Calculated properties

HSE06+D3 gives a sheet of MgSn4ZnO6 (Cm, monoclinic) (2L) (remark: doubtful) an electron affinity of 3.09 eV.

HSE06 hybrid DFT gives Ba4SbS2(110) surface (Cmcm, orthorhombic) (8.9 Å thin film) (remark: doubtful: this k-mesh is coarse for a metal) an electron affinity of 1.78 eV.

DFT (PBEsol) predicts that Ba4CaTe5(11-20) surface (R-3m, rhombohedral) (7.2 Å thin film) has an electron affinity of 2.75 eV.

DFT-LDA predicts that a (101) slab of paratellurite (tellurium dioxide) (4.1 Å thin film) has an electron affinity of 3.94 eV.

HISS predicts that the (100) surface of BeGeN2 (Pna21) (10.3 Å film) has an electron affinity of 3.37 eV.

r2SCAN meta-GGA gives Ga4AlP4Sb(010) surface (Cm, monoclinic) (5.9 Å thin film) an electron affinity of 4.94 eV.

vdW-DF2 gives a sheet of YFBr2 (Immm, orthorhombic) (4L) an electron affinity of 4.13 eV.

HSE06 hybrid DFT predicts that InAlBP3(11-20) surface (P3m1, trigonal) (5.6 Å thin film) has an electron affinity of 4.11 eV.

DFT (PBEsol) predicts that a (001) film of Sr2NF (strontium nitride fluoride) (thickness ~13 Å, H replacing the outermost F atoms) has an electron affinity of 1.26 eV.

r2SCAN meta-GGA gives Cd3ZnS2Te2(11-20) surface (P3m1, trigonal) (10.7 Å thin film) an electron affinity of 3.92 eV.

r²SCAN+D3(BJ)-ATM predicts that In4AlP3Sb2(100) surface (I-4m2, tetragonal) (8.6 Å thin film) has an electron affinity of 3.86 eV.

DFT (PBEsol) predicts that anatase titania(110) surface (I41/amd, tetragonal) (5.3 Å thin film) has an electron affinity of 4.37 eV. Experiment gives TiO2 (anatase, I41/amd) an electron affinity of 3.9 eV.